Calculated properties

| Crystal | Case | Method | Remark | EB(Zn 2p3/2) (adsorbate-free surface E_vac = 0, calibrated to one experimental line) [eV] |
|---|---|---|---|---|
| hydroxylated wurtzite ZnO(0001) (5.6 bridging OH/nm²) | Zn atom (in C2H5OZn; bonded to O, and to 2 O of the surface) of the adsorbed product of the step O-ZnEt* + N2O → O-Zn(OEt)* + N2 (earlier: ZnEt2 binds at O-H and loses Et as C2H6), θ = 0.92 nm⁻² | r2SCAN ΔSCF on r2SCAN+rVV10 geometries | its lab check passed, but had no case like this; the slab has an unscreened polarization field; the slab's own field lowers the top's lines by roughly 0.2 eV against the substrate's; its calibration, in a metal, may not carry over; the product may have lower forms | 1024.77 |